Calculated properties

## a-InGaZnO4 (cooling rate 270 K/ps), Ga atom (bonded to 4 O; 2.98 Å from the defect) at interstitial H (charge +1; as a hydroxyl; nearest metals Zn at 2.4 Å, Zn at 2.6 Å, In at 2.7 Å, Ga at 3.0 Å and In at 3.0 Å)
HSE06 on r2SCAN geometries results
remark: such values missed their lab check; a learned potential made the glass; includes a lasting rearrangement of the glass
quadrupole coupling C_Q of ⁷¹Ga: -23.2 MHz